Simulation summary

Formula, System, Theory, Remark, "Minimum segregation energy over all sites, relative to the most stable bulk Cu site (negative if bound) [eV]"
Co in the core of the Σ13 (431)[-111] STGB in FCC Cu, solute coverage of 1.02 nm⁻², r2SCAN meta-GGA, this method missed its lab check; the functionals disagree on the sign, -0.05